| Compound | Space group | Functional | Remark | Magnetic moment per atom [μ_B/atom] |
|---|---|---|---|---|
| Mg₃Fe₃(PO₄)₄ | P1 | r2SCANh | - | 0.0 |
| Zn₂SiS₄ | I4̄ | HSE | - | 0.0 |
| SrLaIr | P2₁/m | r²SCAN | - | 0.0 |
| RbNbSe₃ | Cmc2₁ | r2SCAN+rVV10 | - | 0.0 |
| Tl₂Cu₂HfS₄ | C2/m | r²SCAN | - | 0.0 |
| LiV₂F₇ | C2/c | r²SCAN | the magnetic order is undecided | 0.4 |
| EuY₂O₄ | Fd3̄m | r²SCAN | - | 0.0 |
| Sc₄PdZn₃ | P4/mmm | r²SCAN | - | 0.0 |